First-principles data

Al(CH3)I2 on the (110) surface of molybdenum | RPBE//rev-vdW-DF2 (remark: the same calculation in rev-vdW-DF2 missed its lab check on binding energies; a bond is so stretched that an adsorbate may be little more than its pieces; a pose with a barely broken bond is lower; some starts fell apart, so it may be short-lived) | harmonic free energy of adsorption at 10 Pa (200 °C): -1.33 eV | harmonic free energy of adsorption at 10 Pa (300 °C): -1.05 eV | harmonic free energy of adsorption at 10 Pa (400 °C): -0.78 eV